Computed values

Crystal & Space group & Case & Theory & Remark & Substitution energy [eV] \\
\hline
Pd$_3$Te$_8$ & R$\bar{3}$ & substitutional Pt on the Pd site, 1 in 9 & DFT-HSE06 & - & -0.06 \\
MnFeGa$_{12}$ & Amm2 & substitutional Zn on the Ga site (next to 1 Fe and 10 Ga), 1 in 24 & PET-MAD-S 1.6 (machine-learned potential) & doubtful: the cells may differ in a second way, such as a distortion that only some of them made, so their differences needn't come from the stated change & -0.31 \\
Ba3Mg2As4 & C2/m & Rb substituting for Ba (6-fold site), 1 in 12 & optB88-vdW & doubtful: it includes the strain energy of another functional's geometry & 1.67 \\
Ti2GaC MAX phase & P63/mmc & Tl substituting for Ga, 1 in 8 & PET-OMAD-S (machine-learned potential) & - & 0.74 \\
AgAlTe$_2$ & I$\bar{4}$2d & substitutional W on the Ag site, 1 in 8 & TM & doubtful: it includes the strain energy of another functional's geometry & 5.02 \\
SrAuAg & Pnma & substitutional La on the Sr site, 1 in 8 & MS1 & doubtful: it includes the strain energy of another functional's geometry & -0.18 \\
Sr$_2$Pd$_4$PSb$_3$ & P$\bar{4}$m2 & substitutional Sn on the Sb site (4-fold site), 1 in 12 & DFT-PBEsol & - & 0.15 \\
CuBS$_2$ & I$\bar{4}$2d & substitutional As on the Cu site, 1 in 10 & DFT (LDA) & doubtful: it includes the strain energy of another functional's geometry & 3.95 \\
ZrPdNiSn & F-43m & Ta substituting for Zr, 1 in 8 & PET-MAD-S 1.6 (machine-learned potential) & - & 1.47 \\
Sr$_2$PtNi$_3$Ge$_4$ & C222 & substitutional Zn on the Ni site (4-fold site), 1 in 9 & MACE-MPA-0 (machine-learned potential) & - & 0.06 \\
Mn2AlB2 & P4/mbm & Fe substituting for Mn, 1 in 12 & DFT-r2SCAN & doubtful: it includes the strain energy of another functional's geometry & 0.14 \\
D024 TiPt$_3$ & P6$_3$/mmc & substitutional W on the Ti site (site 1 of 2), 1 in 8 & DFT-r2SCAN & - & 2.96 \\
Ti$_3$MoRu$_2$ & P4/mmm & substitutional Au on the Ru site, 1 in 8 & MS0 & doubtful: it includes the strain energy of another functional's geometry & 0.56 \\
TaSi2 & P3212 & Ir substituting for Ta, 1 in 9 & DFT-HSE06 & - & 1.33 \\
Zr5InPb3 & P63/mcm & Cd substituting for In, 1 in 4 & SOGGA & - & 0.40 \\
FeCo$_3$Ga$_4$ & P4/mmm & substitutional Hg on the Ga site (next to 4 Co and 4 Fe), 1 in 16 & DFT-r2SCAN & doubtful & 1.63 \\
La$_2$FeZnO$_6$ & R$\bar{3}$ & substitutional Sr on the La site, 1 in 8 & DFT-PBEsol & doubtful & 1.92 \\
Ag3PS4 & Pmn21 & Ge substituting for Ag (site 1 of 2), 1 in 12 & PET-OMat-S+D3(BJ) (machine-learned potential) & - & 0.73 \\
Mg$_3$Ga & Pmmn & substitutional Sn on the Ga site, 1 in 8 & DFT-HSE06 & - & 0.06 \\
Nb3Si2 & P4/mbm & Mn substituting for Si, 1 in 12 & r2SCAN+rVV10 & - & 1.64 \\
Ag$_2$S & Cmcm & substitutional Pt on the Ag site (6-fold site), 1 in 16 & DFT-HSE06 & - & 0.96 \\
La$_2$Pt$_3$Zn$_2$ & P2$_1$/m & substitutional Ga on the Zn site, 1 in 8 & optB88-vdW & doubtful: it includes the strain energy of another functional's geometry & -0.25 \\
Pd$_3$Ge$_4$ & R$\bar{3}$m & substitutional Co on the Pd site (next to 7 Ge and 1 Pd), 1 in 12 & r2SCAN+rVV10 & - & 0.40 \\
Sr$_2$Fe$_3$O$_3$S$_2$ & Pbam & substitutional Cl on the S site, 1 in 8 & DFT-HSE06 & - & 0.83 \\